Computed values

Within r2SCAN+U, triclinic sodium plutonium fluoride (NaPu2F8) (P-1, triclinic) is found to have a nearest neighbours (Pu–F) of 2.28 Å and a nearest neighbours (Na–F) of 2.31 Å. monoclinic rubidium sodium thorium telluride (Rb3NaTh2Te6) (C2/m, monoclinic) was studied in r2SCAN+rVV10, where its nearest neighbours (Th–Te) equals 2.97 Å, its nearest neighbours (Na–Te) equals 3.26 Å and its nearest neighbours (Rb–Te) equals 3.58 Å. Within r2SCAN+U, orthorhombic potassium mercury cobalt oxide (KHg2CoO4) (I222, orthorhombic) is found to have a nearest neighbours (Co–O) of 1.87 Å, a nearest neighbours (Hg–O) of 2.06 Å and a nearest neighbours (K–O) of 2.89 Å. Within r²SCAN, orthorhombic Sc-Zn-Ga compound Sc3Zn3Ga2 (Cmcm, orthorhombic) is found to have a nearest neighbours (Zn–Ga) of 2.47 Å and a nearest neighbours (Sc–Zn) of 2.83 Å. Within r2SCAN+U, Sr3Mn2PuO9 (C2/m) is found to have a nearest neighbours (Mn–O) of 1.89 Å, a nearest neighbours (Pu–O) of 2.04 Å and a nearest neighbours (Sr–O) of 2.64 Å. hexagonal Ba-Pd-In compound BaPd2In9 (P6/mmm, hexagonal) was studied in r²SCAN, where its nearest neighbours (Pd–In) equals 2.60 Å and its nearest neighbours (Ba–In) equals 3.89 Å. Within r²SCAN, rhombohedral La-Ni-Cu-Zn compound LaNiCuZn (R3m, rhombohedral) is found to have a nearest neighbours (Ni–Zn) of 2.46 Å, a nearest neighbours (Cu–Zn) of 2.50 Å and a nearest neighbours (La–Ni) of 2.83 Å. Within r²SCAN, Ba2NpCmO6 (Fm-3m) is found to have a nearest neighbours (Np–O) of 2.12 Å, a nearest neighbours (Cm–O) of 2.29 Å and a nearest neighbours (Ba–O) of 3.12 Å. orthorhombic Ti-V-Pd compound Ti2VPd (Ama2, orthorhombic) was studied in r²SCAN, where its nearest neighbours (Ti–Ti) equals 2.48 Å, its nearest neighbours (Ti–V) equals 2.48 Å and its nearest neighbours (Ti–Pd) equals 2.75 Å. Within r2SCAN+U, monoclinic nickel manganese oxide (Ni2Mn3O8) (C2/m, monoclinic) is found to have a nearest neighbours (Mn–O) of 1.85 Å and a nearest neighbours (Ni–O) of 1.95 Å. hexagonal hafnium nickel aluminum silicide (Hf3NiAl3Si2) (P-62m, hexagonal) was studied in r²SCAN, where its nearest neighbours (Ni–Al) equals 2.47 Å, its nearest neighbours (Al–Si) equals 2.57 Å and its nearest neighbours (Hf–Ni) equals 2.63 Å. Within r²SCAN, monoclinic SrMg3(P2O7)2 (P21/c, monoclinic) is found to have a nearest neighbours (P–O) of 1.51 Å, a nearest neighbours (Mg–O) of 2.06 Å and a nearest neighbours (Sr–O) of 2.57 Å. Within r²SCAN, rhombohedral La-Rh-Pt compound La2Rh3Pt (R-3m, rhombohedral) is found to have a nearest neighbours (Rh–Pt) of 2.71 Å and a nearest neighbours (La–Rh) of 3.18 Å. tetragonal iron aluminum carbide (Fe6Al2C) (P4/mmm, tetragonal) was studied in r²SCAN, where its nearest neighbours (Fe–C) equals 1.92 Å, its nearest neighbours (Fe–Fe) equals 2.48 Å and its nearest neighbours (Fe–Al) equals 2.59 Å. Within r2SCAN+rVV10, orthorhombic TaO2Br (Cmcm, orthorhombic) is found to have a nearest neighbours (Ta–O) of 1.92 Å and a nearest neighbours (Ta–Br) of 2.76 Å. SrCd11 (I41/amd) was studied in r²SCAN, where its nearest neighbours (Cd–Cd) equals 2.90 Å and its nearest neighbours (Sr–Cd) equals 3.66 Å.